compound  system  functional  remark  A_iso(¹⁷⁷Hf) [MHz]  ¹⁷⁷Hf dipolar HFC A_dip (A∥ = A_iso + 2A_dip) [MHz]
monoclinic HfO2  sulfur-for-oxygen substitution (SO), charge +3, spin 1/2, on the O site with 3 Hf at a mean 2.08 Å, about C1 symmetry, nucleus: Hf with 6 O at 2.01 to 2.29 Å and 1 S at 2.49 Å, 2.49 Å from the atom with the most spin  DD-PBE0 on HSE06 geometries  this charge is never the stable one; the isotropic part lacks core polarization  -8.78  -0.89